DFT results

HSE06@PBE predicts that GaInP₂ (space group No. 156) has a computed VBM–CBM gap of 1.35 eV. In the lab, GaInP2 (phase not stated) shows a band gap of 1.8 eV. HSE06@PBE predicts that CsSrICl2 (space group P4mm) has a computed VBM–CBM gap of 5.36 eV. HSE06@PBE predicts that MgHgZn2S4 (space group P3m1) has a computed VBM–CBM gap of 2.02 eV. GGA-PBEsol gives the AlGaN₂(110) surface (space group No. 123) (4.1 Å thin film) a computed VBM–CBM gap of 1.11 eV. GGA-PBE gives the (11-20) surface of TaSiC2 (space group P3m1) (8.0 Å film) a computed VBM–CBM gap of 0.00 eV. HSE06@PBE predicts that Al₅As₈GaIn₂ (space group No. 119) has a computed VBM–CBM gap of 1.69 eV. HSE predicts that AuIInN (space group No. 5) has a computed VBM–CBM gap of 0.87 eV. LDA predicts that the NbRu₅Ti₄(101) surface (space group No. 83) (5.6 Å thin film) has a computed VBM–CBM gap of 0.00 eV. WC gives the BiNb(110) surface (space group No. 109) (8.2 Å thin film) a computed VBM–CBM gap of 0.00 eV. PBE+D3(BJ) gives the (100) surface of B2Te5 (space group I4/m) (8.0 Å film) a computed VBM–CBM gap of 0.86 eV. r²SCAN predicts that t-HfO₂ has a computed VBM–CBM gap of 5.17 eV. Experiment gives HfO2 (phase not stated) a band gap of 5.8 eV. HSE predicts that AgBr₆InK₂ (space group No. 225) has a computed VBM–CBM gap of 1.15 eV. revPBE predicts that the NbRuSb half-Heusler(110) surface (10.9 Å thin film) has a computed VBM–CBM gap of 0.00 eV. HSE06@PBE predicts that MgSe₂Zn (space group No. 115) has a computed VBM–CBM gap of 2.82 eV. B3LYP predicts that cubic AlN (space group No. 216) has a computed VBM–CBM gap of 5.25 eV. Experimentally, AlN (F-43m) has a band gap of 5.34 eV (zincblende). HSE06@PBE gives a sheet of ZnSnI2Br4 a computed VBM–CBM gap of 2.52 eV.